Calculated properties

When the band of the Si-O stretch of OH bonded to Hf and Si (one mode per cell) at the reacting site after the step O-HfBr3* + H2S → O-HfBr2(SH)* + HBr (earlier: HfBr4 binds at O-H and loses Br as HBr) on (101) surface of α-cristobalite SiO₂ with 4.9 Q³ silanols/nm² (1.6 nm² cell) is calculated with HSE06-D3(BJ) (remark: the product may have lower forms), the mean length of the bonds involved in the stretch is 1.675 Å.